First-principles data

SiH3CH3 adsorbed on the Ni/Si-terminated (111) surface of NiSi at an acetylacetonate precoverage of 1.9 nm⁻², 1.54 nm² cell, acac: acetylacetonate; RPBE//rev-vdW-DF2 (remark: a rough estimate, and no saddle; the path's top lies elsewhere); energy barrier for the molecule to penetrate the adlayer, relative to the gas phase: 1.49 eV
elementary step NH* + O* → OH* + N* on Ni2Al3(10-11) with Al termination; rev-vdW-DF2 (remark: not checked against measurements); surface reaction energy ΔE, each adsorbate in its own cell: 0.33 eV
amorphous SiO2 carrying 2.1 O-bound trimethylsilyl groups and 2.1 OH on each square nanometer, etch step (*O)3Si(OH) + HF(g) + HF(g) → (*O)2SiF(OH) + *OH + HF(g) (HF breaking the Si-O back bond, with a second HF as the proton's relay), at the Si that starts bonded to O at 1.60, O at 1.61, O at 1.62 and O at 1.65 Å, whose 1.60 Å bond breaks, 1.45 nm² cell; rev-vdW-DF2//r²SCAN+rVV10 (remark: r2SCAN+rVV10 missed its lab check on barriers; a better way to the gas may need less; a higher saddle may lie on the way; one patch of a glass that a learned potential made; one site of one small amorphous model); overall activation energy (maximum energy rise from any state to any later state, desorption included): 1.56 eV
1L AlTe (GaSe type) on polar 1L In2S3 (α-In2Se3 type), 1×1 on 1×1 cells, the polar layer strained to fit, as the polar layer's dipole switches from away from GaSe-type AlTe to toward it; rev-vdW-DF2 with spin-orbit coupling (remark: not checked against measurements; rough, as the gap is nearly or fully closed); change in the mean electrostatic potential at GaSe-type AlTe's atoms relative to the polar layer's: 0.817 V
amorphous In-Ga-Zn oxide (In:Ga:Zn = 3:1:2), O atom (bonded to 3 In and 1 Zn; 3.83 Å from the defect) at an O vacancy holding one H (charge -1; as H on metal; the missing O was bonded to 1 In and 2 Zn; nearest metals Zn at 1.8 Å, Zn at 2.0 Å, In at 2.1 Å, In at 3.3 Å and Ga at 3.4 Å); LAK on r²SCAN geometries (remark: such values missed their lab check; a learned potential made the glass; it may ionize in a larger cell; metals trap two of the electrons, and in HSE06 such forms are almost never as stable as charge +1); nuclear quadrupole coupling constant C_Q of ¹⁷O: -2.43 MHz
amorphous gallium zinc oxide with an atomic Ga:Zn ratio of 1:1, Zn atom (bonded to 4 O; 3.74 Å from the defect) at an O vacancy (charge 0; the missing O was bonded to 1 Ga and 2 Zn; nearest metals Zn at 1.4 Å, Ga at 1.7 Å, Zn at 1.9 Å, Ga at 3.1 Å and Ga at 3.4 Å); LAK on r²SCAN geometries (remark: such values missed their lab check; a learned potential made the glass); ⁶⁷Zn quadrupolar coupling constant C_Q: 39.1 MHz
4H-SiC, vacancy–sulfur defect pair (V_{C}–S_{C}), 4H polytype, charge 0, C1 symmetry, atom: the defect's S, with 4 Si as neighbours; RPBE at r²SCAN's lattice (remark: the structure may be metastable in r2SCAN); ωE (stiffest axis, all other atoms clamped): 412 cm⁻¹
monoclinic HfO2, tantalum–carbon defect pair (Ta_{Hf}–C_{O}), charge +2, spin 1/2, on the O site with 3 Hf at a mean 2.08 Å, about C1 symmetry; HSE06 hybrid DFT; total net spin on carbon atoms: 0.68 electrons; total net spin on hafnium atoms: 0.03 electrons; total net spin on oxygen atoms: 0.24 electrons; total net spin on tantalum atoms: 0.05 electrons
cubic zinc-blende ZnO with 4.17% of the cations substituted by Li and 4.17% by B, stress-free, one quasi-random Zn44Li2B2O48 cell; r²SCAN+rVV10; cell volume per cation: 22.57 Å3
amorphous indium gallium oxide with an atomic In:Ga ratio of 1:5, O atom (bonded to 2 In and 1 Ga; 3.68 Å from the defect) at an O vacancy holding one H (charge -1; as H on metal; the missing O was bonded to 1 In and 2 Ga; nearest metals Ga at 1.8 Å, In at 2.1 Å, Ga at 2.1 Å, Ga at 3.4 Å and Ga at 3.6 Å); r2SCAN meta-GGA (remark: such values missed their lab check; a learned potential made the glass; metals trap two of the electrons, and in HSE06 such forms are almost never as stable as charge +1); nuclear quadrupole coupling constant C_Q of ¹⁷O: 5.53 MHz; asymmetry parameter of the nuclear quadrupole interaction: 0.72
Ge–O scission reaction between HF and a water-solvated germanium silicate cluster (GeF3-OSi(OH)3), 3 further explicit waters, etchant at 1 mol/L, associative path; PBE0-D3(BJ)/SMD//B3LYP-D4 (remark: this method missed its lab check; in ωB97M-V/SMD it lies below a neighboring minimum, so is no barrier from that side); G(TS3, H transfer) − G(isolated reactants) at 25 °C: -43.8 kJ mol⁻¹
monoclinic Ga2O3, beryllium–aluminum defect pair (Be_{Ga}–Al_{Ga}), charge 0, at a 6-fold site of Ga and a 4-fold site of Ga, C1 symmetry; HSE06 at r²SCAN's lattice; interatomic distance d_Be–O from the defect Be, averaged over 3 adjacent O atoms: 1.619 Å; interatomic distance d_Al–O from the defect Al, averaged over 4 adjacent O atoms: 1.911 Å
product complex for the gas-phase protonolysis reaction RuF5 + H2O2 → Ru(OOH)F4 + HF, quartet; ωB97X-D3(BJ); H-F bond distance (bond that forms during the reaction): 0.96 Å; MBO of the H–F bond that forms in the reaction: 0.85
interstitial O near the interface of Al2O3 on GaN(0001), 2.2 Å into the GaN from interface 1, the Ga face, (0001), of GaN against Al2O3, bonded to 4 Ga at charge +2, bonded to 3 Ga at charge -2; TASK (remark: one site in one model; a metastable level in HSE06; not converged with the cell's size; the same calculation in HSE06 missed its lab check); Et − Ev (-1/-2), GaN: 1.43 eV
amorphous mixed oxide of indium, gallium and zinc in the atomic proportions 10:1:1, In atom (bonded to 5 O at 2.05 to 2.22 Å), defect-free, quenched sample 5; LAK on r²SCAN geometries (remark: such values missed their lab check, which had only other elements; a learned potential made the glass); ¹¹⁵In quadrupolar coupling constant C_Q: 136 MHz
cubic ZrN, cobalt on the zirconium site (Co_{Zr}); RPBE (remark: not checked against measurements); defect relaxation volume: -3.3 Å3; on-site magnetic moment of the solute: 2.0 Bohr magnetons; defect-induced magnetic moment change ΔM: 2.3 Bohr magnetons; slope of the defect formation energy versus biaxial strain in the (001) plane (tensile positive): 76 meV/%; dE_f/dε (uniaxial stress ∥ [100], tensile ε > 0): 31 meV/%